Within r2SCAN on HSE06 geometries, the titanium–carbon complex (Ti_Si–C_i) in 4H-SiC (4H polytype, charge -1, spin 1/2, on the quasi-cubic site of Si, about Cs symmetry, nucleus: C with 4 Si at 1.83 to 1.90 Å, 2.61 Å from the atom with the most spin, mean of 2 alike) is found to have a ∫(ρ↑ − ρ↓) dV over the atom's Voronoi cell of 0.024 electrons.
The tantalum–yttrium complex (Ta_Hf–Y_Hf) in ferroelectric orthorhombic HfO2 (charge -1, spin 1/2, about C1 symmetry, nucleus: Hf with 7 O at 1.99 to 2.25 Å, 3.93 Å from the atom with the most spin) was studied in HSE06 hybrid DFT (remark: the electron may be partly the host's own), where its ∫(ρ↑ − ρ↓) dV over the atom's Voronoi cell equals 0.006 electrons and its d contribution to the site's PAW-sphere spin magnetisation equals 0.005 electrons.